Computed values

[r²SCAN+rVV10] monoclinic In2Zn3F8 (C2/m): elastic constant C44 = 13.4 GPa, elastic constant C55 = 8.8 GPa, elastic constant C66 = 3.0 GPa, elastic constant C15 = -0.9 GPa, elastic constant C25 = -3.6 GPa, elastic constant C35 = -11.7 GPa